Simulation summary

LAK on r²SCAN geometries predicts that an O atom (bonded to 3 In and 1 Zn; 3.30 Å from the defect) at an O vacancy (charge +2; the missing O was bonded to 1 In, 1 Ga and 2 Zn; nearest metals Zn at 1.9 Å, Ga at 2.0 Å, In at 2.0 Å, Zn at 2.7 Å and Zn at 3.7 Å) in amorphous InGaZnO_x (In/Ga/Zn molar ratio 2/1/1) (remark: such values missed their lab check; a learned potential made the glass; includes a lasting rearrangement of the glass) has a C_Q(¹⁷O) of 1.62 MHz. PBE0-D3(BJ)//ωB97X-D3(BJ) predicts that the gas-phase dissociative ionization e⁻ + PdF4 → PdF3⁺ + F + 2 e⁻ (remark: not checked against measurements; a ground state's spin is unsure) has a 0 K thermochemical threshold energy of 14.15 eV. transition-state theory on optB88-vdW//r²SCAN+rVV10 predicts that the reaction Ru(PhEt)(Et-chd) → Ru(PhEt)* + Et-chd* (Ru(PhEt)(Et-chd) = (1-ethyl-1,4-cyclohexadiene)(ethylbenzene)ruthenium) at a full inhibitor layer of aniline (bound by aniline → C6H6N* + ½ H2; 1.9 per nm²), less one molecule per cell, on bare Ru(0001) (1.57 nm² cell, gas at 10 Pa) (remark: not checked against measurements; a by-product's leaving isn't counted; from a constrained structure, not a true saddle; the product can fall back, so it assumes a further step that takes 1 s; with estimated vibrations) has a base-10 logarithm of the per-site net rate in s⁻¹ at 150 °C, assuming no competing reactions of -10.7, a base-10 logarithm of the per-site net rate in s⁻¹ at 250 °C, assuming no competing reactions of -6.2 and a base-10 logarithm of the per-site net rate in s⁻¹ at 350 °C, assuming no competing reactions of -3.1. PBEsol on HSE06 geometries predicts that Si on Hf's site in monoclinic HfO2 (P21/c) (charge +1, spin 1/2, about C1 symmetry, nucleus: Hf with 7 O at 2.02 to 2.39 Å, 2.07 Å from the atom with the most spin) (remark: the isotropic part lacks core polarization) has an isotropic component of the ¹⁷⁷Hf hyperfine tensor of -15.6 MHz and an axial part (A∥ − A_iso)/2 of the ¹⁷⁷Hf hyperfine tensor of -0.63 MHz. RPBE predicts that a 2-atom Cu cluster on bare RuAl(110) (unreacted with the surface) (remark: the same calculation in r2SCAN+rVV10 missed its lab check) has an energy of the heaped or upright form less the flat-lying form of 1.57 eV. ωB97M-V//r²SCAN+rVV10 gives Zr(NEtMe)4 adsorbed on bare α-Al2O3(0001) (coverage 0.73 per nm², intact) (remark: not checked against measurements) an adsorption energy (negative if bound) of -6.61 eV. PBEsol at r²SCAN's lattice predicts that a N atom occupying an O lattice site complexed with a Ge atom occupying a Zr lattice site in monoclinic zirconium(IV) oxide (defect charge +3, O site with CN = 3, C1 point symmetry) has an average distance between the defect N atom and 2 neighboring O atoms of 1.414 Å. binary-encounter-Bethe (BEB) theory on Hartree-Fock orbitals with an ωB97M-V threshold gives gaseous Mo(iPr)F5 (name: pentafluoro(isopropyl)molybdenum) (remark: not checked against measurements; Hartree-Fock's electronic state may differ from DFT's) a k_iz (Maxwellian, T_e = 2 eV) of 7.9e-17 m³/s, a k_iz (Maxwellian, T_e = 3 eV) of 9.1e-16 m³/s, a k_iz (Maxwellian, T_e = 5 eV) of 8.8e-15 m³/s and a k_iz (Maxwellian, T_e = 10 eV) of 6.6e-14 m³/s. a collision-limit estimate on CCSD(T)//PBE0-D3(BJ) predicts that the gas-phase reaction MnH(CO)5 → MnH(CO)4 + CO (remark: not checked against measurements; a large T1 diagnostic) has a common logarithm of an upper bound on the high-pressure-limit rate constant in s⁻¹ at 200 °C of -1.9, a common logarithm of an upper bound on the high-pressure-limit rate constant in s⁻¹ at 300 °C of 1.7 and a common logarithm of an upper bound on the high-pressure-limit rate constant in s⁻¹ at 400 °C of 4.2. rev-vdW-DF2//r²SCAN+rVV10 predicts that the reaction Ge-H* + Ge2H6 → Ge-GeH3* + GeH4 on Ge(100)-(2×1) with H-Ge-Ge-H surface dimers (one H per dimer atom) (1.28 nm² of surface per supercell) (remark: not checked against measurements) has a ΔE, separated reactants → adsorbed products of -0.43 eV, a reaction energy between isolated reactants and isolated products of -0.30 eV and a desorption energy of the gaseous by-product of 0.13 eV. r²SCAN+rVV10 predicts that the reaction Si-Si + H2O → Si-OH + H-Si of one molecule with one Si-Si bond in amorphous SiO_x network with stoichiometry x = 1.5 (represented by Si₄₄O₆₆) (cleaving one typical 2.31 Å bond, attacked Si center with 1 O and 3 Si ligands, leaving Si with 3 O and 1 Si, angles to the bond at the leaving atom 105°, 111° and 116°) (remark: this method missed its lab check on reaction energies; the glass is a bond-switching model) has a Δ_rE relative to the infinitely separated molecule and glass, negative if exoergic of -0.36 eV. r²SCAN predicts that the Σ83 (735)[11-2] symmetric tilt grain boundary in rock-salt TiN has a shortest N-N contact of 2.37 Å, a closest N-Ti approach of 1.94 Å and a shortest Ti-Ti contact of 2.63 Å. PBE0-D3(BJ)//ωB97X-D3(BJ) gives the gas-phase ion-pair formation e⁻ + Co(EtCp) → Co⁺ + EtCp⁻ + e⁻ (remark: not checked against measurements) a 0 K thermochemical threshold energy of 8.70 eV. r²SCAN with HSE06 band edges predicts that an O interstitial in YAl₃N₄ (yttrium aluminum nitride) (Cm, #8) (alloy with an ordered atomic arrangement) (remark: a lower state may be missing; such peaks were too low in GaN) has an E_em (radiative h⁺ capture, initial charge -2) of 1.29 eV. LAK on r²SCAN geometries predicts that a Ga atom (bonded to 4 O at 1.82 to 1.94 Å) in amorphous In-Ga-Zn oxide (In:Ga:Zn = 1:2:1) (defect-free, quenched sample 3) (remark: such values missed their lab check; a learned potential made the glass) has a ⁷¹Ga C_Q of 20.2 MHz. PBEsol gives the band of the bend of CH bonded to two C and Hf (the 5th highest in wavenumber of 5 such; 3 modes per cell) at the reacting site before the step O-Hf(C5H5)(NMe2)2* → O-HfH(C5H5)(NMe2)* + MeN=CH2 (earlier: HfCp(NMe2)3 binds at O-H and loses NMe2 as HNMe2) on hydroxylated (101) face of α-cristobalite SiO₂ with 4.9 OH nm⁻² present as single silanols (computational cell 1.6 nm² in area) (remark: such values missed their lab check in r2SCAN+rVV10) an intensity-weighted band center in the harmonic approximation of 791 cm-1.